crystal; space group; case; functional; remark; result
orthorhombic Ba5Si2N6; P212121, #19; cobalt incorporated on the silicon sublattice, Wyckoff position 4a at (0.19, 0.63, 0.81), chemical potentials set by the host's decomposition phases; r2SCAN with HSE06 band edges; further charges may be stable; formation energy (EF = Eg/2) 1.10 eV
(010) triclinic PdScF6 surface; P-1, #2; F termination above 2 F, from the bulk band edges; HSE06; -; electron affinity 7.19 eV
orthorhombic MgHg2S3; Imm2, #44; interstitial mercury; r2SCAN+rVV10 with HSE06 band edges; further charges may be stable; "(2+/+) double donor level above the valence band 1.50 eV; (2+/+) double donor level below the conduction band 0.04 eV; (+/0) donor level below the conduction band 0.01 eV"
La2Bi0.467Te0.533O2; I4/mmm; random alloy; r²SCAN; -; "energy of mixing 18.9 meV/atom; alloy interaction parameter 0.381 eV per shared site; calculated density 6.78 g/cm3; departure of the cell volume from Vegard's law (positive if larger) 1.1 %"
Cu2Cd0.9Zn0.1GeTe4; I-42m, #121; random substitutional alloy; HSE06; -; calculated band gap 0.65 eV
HfZrO4; I41md; (110) surface, ending in 2 O over HfZr, from the bulk band edges; HSE06; -; E_vac − E_VBM 8.61 eV
Ca2LaSbO6; P21/c; (10-1) surface, ending in O over O, O and Ca2LaSb; r²SCAN; -; calculated band gap energy at the crystal face 3.29 eV
MnSO3·3H2O; P21/c; (010) surface, ending in O (out of O2H) over H, H, OH (out of O2H) and S; r2SCAN+U+rVV10; -; on-site magnetic moment μ of the outermost Mn atoms 4.24 Bohr magnetons
B1 MgO; -; oxygen vacancy adjacent to boron incorporated on the magnesium sublattice; HSE06; B_Mg–v_O can rearrange into a lower defect; "association energy for B_{Mg}[+] + V_{O}[2+] -> (B_{Mg}–V_{O})[3+] (positive = bound) 0.48 eV; association energy for B_{Mg}[+] + V_{O}[+] -> (B_{Mg}–V_{O})[2+] (positive = bound) 0.30 eV; association energy for B_{Mg}[+] + V_{O}[0] -> (B_{Mg}–V_{O})[+] (positive = bound) 0.21 eV; association energy for B_{Mg}[0] + V_{O}[0] -> (B_{Mg}–V_{O})[0] (positive = bound) 0.59 eV; association energy for B_{Mg}[−] + V_{O}[0] -> (B_{Mg}–V_{O})[−] (positive = bound) 1.05 eV"
BN; F-43m; Mg on B's site next to interstitial H; r²SCAN; -; "metastable (0/−) acceptor level above the valence band 4.78 eV; metastable (−/2−) double acceptor level above the valence band 3.41 eV"
orthorhombic MgCd3Te4; Amm2, #38; chromium incorporated on the magnesium sublattice; r2SCAN+rVV10 with HSE06 band edges; -; "zero-phonon line (ZPL) for hole capture at q = -1 1.39 eV; relaxation energy E_rel (hole capture, initial charge -1) 0.18 eV; mean phonon energy of the q → q + 1 hole-capture transition with q = -1 15 meV; lower limit on the Huang–Rhys factor for hole capture by a center of charge -1 12.5; classical hole capture barrier (q = -1) 1.98 eV; emission peak energy for radiative hole capture in charge state -1 1.20 eV"
Cu2B2SeS3; C2; F on S's site, site 4c at 0.25 0.77 0.31; r2SCAN with HSE06 band edges; further charges may be stable; "(+/−) transition level above the valence band 1.76 eV; (+/−) transition level below the conduction band 0.81 eV"
(110) cubic ZrRuRhAl surface; F-43m, #216; ZrRuRhAl termination above ZrRuRhAl; r²SCAN; -; work function φ 4.21 eV
witherite (BaCO3); Pnma; La on Ba's site; r2SCAN with HSE06 band edges; further charges may be stable; "unpaired electron count at charge +1 0.00; unpaired electron count at charge 0 1"
Mg0.625Zn0.375SiP2; I-42d; random alloy; HSE06; -; calculated band gap 2.01 eV
(100) orthorhombic YMnAlO5 surface; Pbam, #55; 2 O termination above Y, from the bulk band edges; HSE06; -; electron affinity 3.24 eV
(100) tetragonal Cr3PdN surface; P-4m2, #115; CrPd termination above Cr2N; r²SCAN; -; work function φ 3.74 eV
(110) orthorhombic Y3VO7 surface; C2221, #20; O termination above 2 O, from the bulk band edges; HSE06; -; E_vac − E_VBM 7.37 eV
GeP2; Pbam; As on P's site, site 4h at 0.11 0.61 0.5, in the growth that favours it most; r2SCAN+rVV10 with HSE06 band edges; -; defect formation energy of the 0 charge state for EF at the valence band edge -0.10 eV
(11-22) hexagonal Zr5Ge3N surface; P63/mcm, #193; Ge termination above 2 Zr; r²SCAN; -; isotropic surface stress f (tensile positive) 1.6 N/m
hexagonal Ni2Ta9S6; P-62m, #189; dilute Cu dopant; r²SCAN; it replaces Ni; "solution energy E_sol at solute saturation 0.18 eV; solute-induced volume change 0.5 Å³ per solute atom"
(10-1) monoclinic LaAsO3 surface; P21/m, #11; As termination above 2 O; r²SCAN; -; outward shift δz of outer As atoms with respect to mid-slab 0.20 Å
tetragonal Na5Nd4Si4O16F; I-4, #82; aluminum incorporated on the silicon sublattice; r2SCAN with HSE06 band edges; -; "unpaired electron count at charge 0 1; unpaired electron count at charge -1 0.00"
r-BS; -; chlorine incorporated on the sulfur sublattice; r2SCAN+rVV10 with HSE06 band edges; -; "zero-phonon line (ZPL) for hole capture at q = 0 1.56 eV; relaxation energy E_rel (hole capture, initial charge 0) 0.37 eV; mean phonon energy of the q → q + 1 hole-capture transition with q = 0 49 meV; lower limit on the Huang–Rhys factor for hole capture by a center of charge 0 7.6; classical hole capture barrier (q = 0) 0.95 eV; emission peak energy for radiative hole capture in charge state 0 1.19 eV"
In3S4; R-3m; -; r2SCAN+rVV10; -; "layer thickness between outermost atomic planes 9.22 Å; monolayer strain on release from the crystal -0.1 %; bulk layer spacing d 12.17 Å; nearest atom-pair distance across the interlayer gap 3.71 Å"
(10-10) 2H-AgInO2 surface; P63/mmc, #194; AgO2 termination above 2 In; r²SCAN; -; "filled surface-state position with respect to the VB maximum 0.22 eV; isotropic surface stress f (tensile positive) 1.1 N/m"
Sr6IrZn; C2/m; -; r2SCAN+rVV10; -; volume 44.1 Å^3/atom
cubic AlAs; -; hydrogen at an interstitial site adjacent to beryllium incorporated on the aluminum sublattice; HSE06; -; total magnetic moment in charge state 0 0 Bohr magnetons
(112) tetragonal Sr3SiO5 surface; I4/mcm, #140; a half-occupied layer of Sr termination above O; r²SCAN; -; isotropic surface stress f (tensile positive) -0.1 N/m
orthorhombic Li2Tl; Cmcm, #63; neutral thallium vacancy, thallium-rich environment; r²SCAN; -; E_f 1.25 eV
(100) cubic NiSi2 surface; Fm-3m, #225; a half-occupied layer of Ni termination above 2 Si; r²SCAN; -; outward shift δz of outer Ni atoms with respect to mid-slab -0.44 Å
diamond cubic Si; Fd-3m; interstitial Au, in the growth that favours it most; r2SCAN with HSE06 band edges; -; "defect formation energy of the +3 charge state for EF at the valence band edge 3.01 eV; defect formation energy of the +2 charge state for EF at the valence band edge 2.54 eV; defect formation energy of the +1 charge state for EF at the valence band edge 2.24 eV; defect formation energy of the 0 charge state for EF at the valence band edge 3.14 eV"